According to r²SCAN ΔSCF on r²SCAN+rVV10 geometries, a surface N atom (bonded to 2 Si, and to Si of the adsorbate; 0.2 Å below the adsorbate-free surface's top heavy atom) beside reacted SiH2I2 (split into H2ISi (on N and Si) and I (on Si)) on bare β-Si3N4(0001) (coverage 0.67 per nm²) (remark: its lab check passed, but had no case like this; the surface is metastable, as it has a lower form; other products may be lower) has a core-level N 1s binding energy (from the vacuum level of the adsorbate-free surface, calibrated to one measured line) of 403.47 eV, a core-level N 1s binding-energy shift (relative to the substrate's own line) of 0.83 eV, an initial-state part of the N 1s shift (relative to the substrate's own line) of 0.87 eV and a final-state (screening) part of the N 1s shift (relative to the substrate's own line) of -0.04 eV.